Computed values

When a bilayer of α-In2Se3-type Al2Te3 (fourfold side up) on α-In2Se3-type Al2Te3 (fourfold side down) midway between AbBcA BcAaB and AbBcA CaBbC stacking (sites lettered from the bottom, anions in capitals) is calculated with HSE06-D3(BJ) on r2SCAN+rVV10 geometries (remark: not checked against measurements; sensitive to the layer spacing, which this method didn't relax), the energy relative to AbBcA BcAaB stacking is 42.56 meV per unit cell.